Q: What does PBE+D3(BJ) give for a SnPbGe2(11-20) slab [R3m] (t_film = 6.7 Å)?
A: The workfunction is 4.65 eV.

Task: estimate the PBE+D3(BJ) result for a 2D slab of PtTe [R-3m] (1 monolayer).
Answer: workfunction 4.56 eV